The Be_B defect in hexagonal BN (at the measured lattice, charge -1, atom: B with 3 N at 1.40 to 1.47 Å, 2.5 Å from the defect) was studied in r2SCAN ΔSCF (remark: such values missed their lab check, which had only other elements), where its B 1s core-level shift relative to the perfect crystal equals -1.41 eV, its initial-state B 1s binding-energy shift with respect to the pristine crystal equals -1.42 eV and its core-hole screening component of the boron 1s XPS chemical shift vs. the defect-free crystal equals 0.01 eV.